Computed values

Within DFT (PBEsol), W_{i} diffusion in hexagonal GaN (path: the lowest for long-range travel within one plane, charge +2) (remark: a rival form or path lies close; the supercell may bias an open shell's anisotropy; not checked against measurements) is found to have a lowest principal component of the activation elastic dipole tensor, transition state minus the orientation average of the ground state (positive if the crystal expands) of -8.8 eV, a second-largest eigenvalue of the migration dipole tensor P_sad − ⟨Pgs⟩, ground state averaged over its orientations, positive sign for dilation of 3.0 eV and a maximum eigenvalue of the elastic dipole difference P_saddle − ⟨Pgs⟩, with ⟨ ⟩ the average over orientations (positive = expansive) of 7.8 eV.
Within DFT (PBEsol), B_{i} diffusion in 4H-SiC (path: the lowest for long-range travel within one plane, charge +3) (remark: a rival form or path lies close; not checked against measurements) is found to have a lowest principal component of the activation elastic dipole tensor, transition state minus the orientation average of the ground state (positive if the crystal expands) of -0.8 eV, a second-largest eigenvalue of the migration dipole tensor P_sad − ⟨Pgs⟩, ground state averaged over its orientations, positive sign for dilation of 5.2 eV and a maximum eigenvalue of the elastic dipole difference P_saddle − ⟨Pgs⟩, with ⟨ ⟩ the average over orientations (positive = expansive) of 9.6 eV.
Within DFT (r2SCAN), oxygen-vacancy-assisted migration of oxygen-site nitrogen in alpha-quartz GeO2 in P3_121 (path: the lowest for long-range travel, charge -1) (remark: a rival form or path lies close; depends on the cell's size; not checked against measurements) is found to have a lowest principal component of the activation elastic dipole tensor, transition state minus the orientation average of the ground state (positive if the crystal expands) of -3.7 eV, a second-largest eigenvalue of the migration dipole tensor P_sad − ⟨Pgs⟩, ground state averaged over its orientations, positive sign for dilation of 3.8 eV and a maximum eigenvalue of the elastic dipole difference P_saddle − ⟨Pgs⟩, with ⟨ ⟩ the average over orientations (positive = expansive) of 10.2 eV.
Nb migration by the vacancy mechanism in monoclinic HfO2 in P21/c (path: the lowest for long-range travel along one line, on Hf's site, paired with a vacancy of Hf, charge -3) was studied in DFT (PBEsol) (remark: a rival form or path lies close; not checked against measurements), where its lowest principal component of the activation elastic dipole tensor, transition state minus the orientation average of the ground state (positive if the crystal expands) equals -6.8 eV, its second-largest eigenvalue of the migration dipole tensor P_sad − ⟨Pgs⟩, ground state averaged over its orientations, positive sign for dilation equals 7.9 eV and its maximum eigenvalue of the elastic dipole difference P_saddle − ⟨Pgs⟩, with ⟨ ⟩ the average over orientations (positive = expansive) equals 12.7 eV.
Li migration by the interstitial mechanism in HfZrO4 in Pc (an ordered alloy, path: the lowest for long-range travel along one line, charge +1) was studied in DFT (r2SCAN) (remark: a rival form or path lies close; not checked against measurements), where its lowest principal component of the activation elastic dipole tensor, transition state minus the orientation average of the ground state (positive if the crystal expands) equals -5.9 eV, its second-largest eigenvalue of the migration dipole tensor P_sad − ⟨Pgs⟩, ground state averaged over its orientations, positive sign for dilation equals 0.9 eV and its maximum eigenvalue of the elastic dipole difference P_saddle − ⟨Pgs⟩, with ⟨ ⟩ the average over orientations (positive = expansive) equals 4.9 eV.
Within DFT (PBEsol), silver-vacancy-assisted migration of silver-site zirconium in Ag in Fm-3m (path: the lowest for long-range travel) (remark: a rival form or path lies close; this method missed its lab check) is found to have a lowest principal component of the activation elastic dipole tensor, transition state minus the orientation average of the ground state (positive if the crystal expands) of -3.7 eV, a second-largest eigenvalue of the migration dipole tensor P_sad − ⟨Pgs⟩, ground state averaged over its orientations, positive sign for dilation of 0.1 eV and a maximum eigenvalue of the elastic dipole difference P_saddle − ⟨Pgs⟩, with ⟨ ⟩ the average over orientations (positive = expansive) of 4.9 eV.
W_{i} diffusion in diamond cubic Si (path: the lowest for long-range travel, charge +1) was studied in DFT (r2SCAN) (remark: a change of spin could lower the barrier; this method missed its lab check), where its lowest principal component of the activation elastic dipole tensor, transition state minus the orientation average of the ground state (positive if the crystal expands) equals 6.5 eV, its second-largest eigenvalue of the migration dipole tensor P_sad − ⟨Pgs⟩, ground state averaged over its orientations, positive sign for dilation equals 6.5 eV and its maximum eigenvalue of the elastic dipole difference P_saddle − ⟨Pgs⟩, with ⟨ ⟩ the average over orientations (positive = expansive) equals 9.2 eV.
Within DFT (PBEsol), titanium-vacancy-assisted migration of titanium-site molybdenum in hcp Ti (path: the lowest for long-range travel) (remark: a rival form or path lies close; this method missed its lab check) is found to have a lowest principal component of the activation elastic dipole tensor, transition state minus the orientation average of the ground state (positive if the crystal expands) of -3.0 eV, a second-largest eigenvalue of the migration dipole tensor P_sad − ⟨Pgs⟩, ground state averaged over its orientations, positive sign for dilation of -2.4 eV and a maximum eigenvalue of the elastic dipole difference P_saddle − ⟨Pgs⟩, with ⟨ ⟩ the average over orientations (positive = expansive) of 2.3 eV.